First-principles data

According to WC, the Ta3Al2 (100) surface (P4/mbm) (t_film = 13.8 Å) has a WF of 4.36 eV.

At the r2SCAN level, the NbRh5In4 (110) surface (P4/mmm) (t_film = 8.6 Å) shows a WF of 4.52 eV.

At the HSE06 level, the (101) surface of MnCo5 (P4/mmm) (7.1 Å film) (remark: doubtful) shows a WF of 4.27 eV.

At the HSE06 level, the Sc3CoAg2 (010) surface (Cmmm) (t_film = 6.8 Å) shows a WF of 3.33 eV.

At the r2SCAN level, the Ru2NiGeSi2 (110) surface (P4/mmm) (t_film = 6.3 Å) shows a WF of 4.89 eV.

At the rMS-RPBEl level, the Mg2Pt (101) surface (I4/mcm) (t_film = 18.9 Å) shows a WF of 3.78 eV.

According to HSE06, the CaIn2Ga2 (100) surface (I4/mmm) (t_film = 6.8 Å) has a WF of 4.17 eV.

At the r2SCAN level, the Zr2VCN2 (010) surface (Imm2) (t_film = 4.5 Å) shows a WF of 2.53 eV.